DFT results

- Pb₆SnSe₂Te₅ in I4mm, As(Te) center (site 1 of 5), 20% As: hybrid DFT (HSE06) (remark: doubtful) total magnetization of the cell 0.111 μB, maximum atom-resolved spin moment 0.030 μB
- Ga2TeS in C2/m, sheet, 1 layer: DFT-LDA (remark: doubtful) mh* (harmonic average over directions) 3.053 m₀
- SrAu₂Al₂ in P4/nmm: hybrid DFT (HSE06) density of states within about 0.4 eV of the Fermi energy 0.398 states/eV per atom
- (0 0 1)-oriented V₁₁Ru surface in Immm, 18.7 Å film: hybrid DFT (HSE06) work function Φ 4.97 eV